{"formula": "amorphous WO3", "case": "interstitial H, mean over sites", "xc": "hybrid DFT (HSE06)", "remark": "this method failed its lab check; a learned potential made the glass; the carrier often lies away from the defect", "ε(0/+1) − Ev [eV]": 3.42, "Ec − ε(0/+1) [eV]": 0.35, "ε(-1/0) − Ev [eV]": 3.50, "Ec − ε(-1/0) [eV]": 0.26, "ε(-1/+1) − Ev [eV]": 3.46, "Ec − ε(-1/+1) [eV]": 0.31}
{"formula": "PdMnTi2Sb2", "sg": "R3m, #160", "xc": "r2SCAN+SOC", "orbital moment per Mn atom (M ∥ c) [μB]": 0.026, "orbital moment per Mn atom (M ∥ a) [μB]": 0.022}
{"formula": "CaPdAuGa2", "sg": "I-4m2", "xc": "DFT (r2SCAN)", "Au-site Vzz [×10²¹ V/m²]": 7.97, "asymmetry parameter of the electric field gradient at Au": 0.00, "Au NQCC (absolute value) [MHz]": 105, "highest-frequency Au NQR line [MHz]": 52.7}
{"formula": "quadruple perovskite YCu3Fe4O12", "sg": "Im-3", "case": "at 300 K", "xc": "r2SCAN+U", "phonon frequency below which 50% of the heat is carried [cm-1]": 66, "phonon frequency below which 90% of the heat is carried [cm-1]": 239}
{"formula": "cubic CuI(100) with a CdSnP2(100) overlayer, fit 2", "xc": "r2SCAN+rVV10", "separation work [J/m^2]": 1.01, "potential energy step across the interfacial dipole layer [eV]": -0.66}
{"formula": "melt-quenched amorphous W0.58Al0.21Zr0.21", "xc": "DFT (r2SCAN)", "remark": "a learned potential made the glass", "elastic modulus [GPa]": 139.613}
{"formula": "In8Cu", "sg": "I4/mmm, #139", "xc": "DFT (r2SCAN)", "hull distance [meV/atom]": 123}
{"formula": "Au2(SeO3)2(SeO4)", "sg": "Cmc21", "case": "Co on Au's site", "xc": "r2SCAN+rVV10 with HSE06 band edges", "Ec − ε(-1/0) [eV]": 0.24}
{"formula": "CuNaC2", "sg": "P4/mmm, #123", "case": "T = 300 K", "xc": "DFT (r2SCAN)", "median free path ℓ of the phonons that carry heat [nm]": 23, "median lifetime of the phonons responsible for heat conduction [ps]": 1.8}
{"formula": "HgLiNaTe2", "sg": "C2/m, #12", "xc": "r2SCAN+rVV10", "Hg-site Vzz [×10²¹ V/m²]": -7.08, "asymmetry parameter of the electric field gradient at Hg": 0.80, "Hg NQCC (absolute value) [MHz]": 66.3, "highest-frequency Hg NQR line [MHz]": 36.5}
{"formula": "Au2Lu", "sg": "I4/mmm, #139", "xc": "DFT (r2SCAN)", "Au NQCC (absolute value) [MHz]": 180, "highest-frequency Au NQR line [MHz]": 90.2}
{"formula": "xenotime YbPO4", "xc": "DFT (r2SCAN)", "Yb 5d electron count per atom (filled states)": 1.2, "barycentre of the filled part of the Yb 5d band referenced to the valence band edge Ev [eV]": -3.70, "Yb 4f electron count per atom (filled states)": 13, "barycentre of the filled part of the Yb 4f band referenced to the valence band edge Ev [eV]": -1.35, "P 3p electron count per atom (filled states)": 1.0, "barycentre of the filled part of the P 3p band referenced to the valence band edge Ev [eV]": -5.29}
{"formula": "IrMgAsO6", "sg": "P-31c, #163", "xc": "r2SCAN+SOC", "orbital moment per O atom (M ∥ c) [μB]": 0.008, "μ_orb of O (spins ∥ [1 −1 0]) [μB]": 0.013}
{"formula": "Cu5F8", "sg": "C2/m, #12", "xc": "DFT (r2SCAN)", "d ln M/d ln V": 0.04, "K [GPa]": 8.6}
{"formula": "AuHgCsSe2", "sg": "Cmme, #67", "xc": "r2SCAN+rVV10", "Hg-site Vzz [×10²¹ V/m²]": 6.19, "asymmetry parameter of the electric field gradient at Hg": 0.26}
{"formula": "Ni9MnNb2", "sg": "P4/mmm, #123", "xc": "r2SCAN+SOC", "orbital moment per Mn atom (M ∥ c) [μB]": 0.015, "orbital moment per Mn atom (M ∥ a) [μB]": 0.014}